DFT results

[PBEsol+D3] rhombohedral Zn2HgMgTe4 (space group #160), Al_Zn defect (site 2 of 2), 1 in every 8 substituted: theoretical gap between filled and empty levels = 0.000 eV
[PBEsol] VNi (space group P4/nmm): bulk modulus = 225 GPa
[PBEsol] orthorhombic Ta2O5 (space group #65), Se_O defect (site 3 of 3), 1 in every 30 substituted: theoretical widest gap near the Fermi level = 1.454 eV, theoretical gap between filled and empty levels = 1.454 eV [experiment: undoped Ta2O5 (phase not stated): band gap = 4.2 eV (300 K)]
[r2SCAN] (010) monoclinic VTiO4 surface (space group #11), 5.5-Å-thick slab: ionization potential = 5.29 eV